Calculated properties

## PdPt5Ge2Si [Amm2]
r²SCAN+rVV10 results
remark: doubtful: it includes the strain energy of another functional's geometry
formation enthalpy: -0.53 eV atom⁻¹

## antimony selenide [C2/m]
PBE+D3(BJ) results
formation enthalpy: -0.24 eV atom⁻¹
lab value: Sb2Se3 (phase not stated): formation enthalpy = -133 kJ/mol (298.15 K, derived from enthalpy of mixing at 935 K, liquid mixing calorimetry)

## VNb3B4 [Pm]
PBEsol results
remark: doubtful: it includes the strain energy of another functional's geometry
formation enthalpy: -0.82 eV atom⁻¹

## WTiZrC [P-6m2]
PBE results
remark: doubtful: it includes the strain energy of another functional's geometry
formation enthalpy: -0.21 eV atom⁻¹